a single niobium adatom on the bare NiSi(010) surface indexed in the Pnma setting with b as the smallest lattice parameter was studied in transition-state theory on RPBE with r2SCAN+rVV10's prefactor (remark: the same calculation in r2SCAN+rVV10 missed its lab check on barriers; the thin slab distorts; the surface is metastable, as it has a lower form), where its adatom hop rate per path along the easy diffusion direction at 25 °C equals 8.1e-21 s⁻¹, its adatom hop rate per path along the easy diffusion direction at 100 °C equals 3.4e-14 s⁻¹, its adatom hop rate per path along the easy diffusion direction at 250 °C equals 1.2e-06 s⁻¹ and its adatom hop rate per path along the easy diffusion direction at 400 °C equals 0.018 s⁻¹.